Within r2SCAN+rVV10, CdSnSCl2 [Cmcm] is found to have a hole mass (harmonic mean over directions) of 1.584 m_e.
Within r²SCAN, BaSr3Ni2H8 [Amm2] (remark: doubtful: the gap is so narrow that the bands may be inverted) is found to have a hole mass (harmonic mean over directions) of 0.542 m_e.
Within GGA-PBEsol, In$_{3}$AlO$_{6}$ [P$\bar{6}$m2, hexagonal] (remark: doubtful) is found to have a hole mass (harmonic mean over directions) of 4.568 m_e.
Na2AlScTeSe3 [C2/m] was studied in r²SCAN, where its hole mass (harmonic mean over directions) equals 0.384 m_e and its energy of mixing from Na2AlScTe4 and Na2AlScSe4 in the P2/m structure equals 27.51 meV/atom.
CaYCuTe$_{3}$ [P2$_{1}$/m, monoclinic] was studied in BLYP, where its hole mass (harmonic mean over directions) equals 0.470 m_e.
CaSnSeO$_{6}$ [P312, trigonal] was studied in GGA-PBEsol, where its hole mass (harmonic mean over directions) equals 3.744 m_e.
Within rSCAN, Be2Si2As3P [Pm] (remark: doubtful) is found to have a hole mass (harmonic mean over directions) of 0.430 m_e.
Within r²SCAN, RbVCl6 [Imm2] (remark: doubtful) is found to have a hole mass (harmonic mean over directions) of 1.711 m_e.